Calculated properties

a-Zr0.9P0.1O2.05 in contact with Ge / r2SCAN with hybrid band edges (remark: a learned potential made the glass; this method failed its lab check) / conduction-edge offset (Zr0.9P0.1O2.05 minus Ge): 2.215 eV / valence-edge offset (barrier for holes from Ge into Zr0.9P0.1O2.05): 2.963 eV
AgZn/β-Ga2O3(001) metal-semiconductor junction / r2SCAN with HSE06 band edges (remark: this method failed its lab check) / n-type Schottky barrier height: 0.82 eV / p-type Schottky barrier height: 3.37 eV
CoGa(110) on top of Mg2V2O7(001) / r2SCAN+rVV10 with HSE06 band edges (remark: this method failed a lab check: a barrier's change between two metals on one substrate) / n-type Schottky barrier height: 0.49 eV / p-type Schottky barrier height: 3.73 eV
LaB6 on AlSb(110) / r2SCAN with HSE06 band edges (remark: this method failed its lab check) / n-type Schottky barrier height: 1.02 eV / p-type Schottky barrier height: 0.55 eV
Re3B/3C-SiC(110) metal-semiconductor junction / r2SCAN with HSE06 band edges (remark: this method failed its lab check) / n-type Schottky barrier height: 1.07 eV / p-type Schottky barrier height: 1.15 eV
Pd5In3 on 4H-SiC(000-1) / r2SCAN with HSE06 band edges (remark: this method failed its lab check) / n-type Schottky barrier height: 1.18 eV / p-type Schottky barrier height: 1.96 eV
N impurity on the Si site at the interface between C54-phase TiSi2(111) and Si(001), 1.12×10¹⁴ atoms/cm² / r2SCAN meta-GGA (remark: another sort of site lies lower; an idealized interface; this method failed its lab check) / electron injection barrier at the contact: 0.42 eV / valence-band Schottky barrier: 0.36 eV
CaPb3/Ge(110) metal-semiconductor junction / r2SCAN with HSE06 band edges (remark: this method failed its lab check) / n-type Schottky barrier height: 0.73 eV / p-type Schottky barrier height: -0.08 eV